optB88-vdW predicts that NiCoRh8 in No. 10 (remark: doubtful: it includes the strain energy of another functional's geometry) has an energy of mixing from Rh4Co and Rh4Ni in the R-3m structure of 0.616 meV/atom.